Calculated properties

Compound  Symmetry  System  Functional  Remark  Result
monoclinic ZrO₂  P2₁/c, no. 14  O self-interstitial, net spin 1 μB at charge +1 and 0 μB at charge 0  r2SCAN meta-GGA  one charge is never the lowest (negative U)  ΔQ (+1/0) 5.64 amu^½ Å; maximum ionic displacement between the +1 and 0 charge states 0.85 Å
wurtzite GaN  P6₃mc, no. 186  vacancy-Al pair (v(Ga)–Al(Ga)), net spin 3 μB at charge 0 and 2 μB at charge -1  DD-r2SCAN  the spin is unsure  ΔQ (0/-1) 1.73 amu^½ Å; maximum ionic displacement between the 0 and -1 charge states 0.13 Å